First-principles data

α-cristobalite SiO2(101) with 4.9 single silanols per nm², reaction O-GeCl3* + NH3 → O-GeCl2(NH2)* + HCl (co-reactant's ligand exchange; following O-H* + GeCl4 → O-GeCl3* + HCl; the grafted Ge is bonded to one O of the surface), 1.63 nm² cell
functional: r2SCAN+rVV10
remark: not checked against measurements
adsorption energy before reaction (negative if bound): -0.90 eV
reaction energy (from the separated reactants to the separated products): 0.20 eV
reaction energy (from the separated reactants to the adsorbed products, before desorption): -0.29 eV
desorption energy of the gaseous product: 0.49 eV

V on Si's site with added H near the interface of nitrided SiO2 on the polar faces of 4H-SiC, 3.1 Å into the 4H-SiC from interface 1, the Si face, (0001), of 4H-SiC against nitrided SiO2
functional: HISS
remark: one site in one model; not checked against measurements
transition level above valence band of 4H-SiC (+2/+1): 0.60 eV
transition level above valence band of 4H-SiC (+1/0): 1.30 eV
transition level above valence band of 4H-SiC (0/-1): 2.91 eV
transition level above valence band of 4H-SiC (-1/-2): 2.46 eV

CoF₂(110), 1.25 nm² cell
functional: r2SCAN+rVV10
highest occupied level of the slab (relative to vacuum): -5.92 eV
lowest unoccupied level of the slab (relative to vacuum): -4.93 eV

acetylacetone (enol) adsorbed on bare diamond(100), with symmetric dimers (2×1), coverage 0.99 per nm², intact
functional: rev-vdW-DF2//r2SCAN+rVV10
remark: the same calculation in r2SCAN+rVV10 missed its lab check; at best metastable, as a reacted form is lower in r2SCAN+rVV10
adsorption energy (negative if bound): -4.88 eV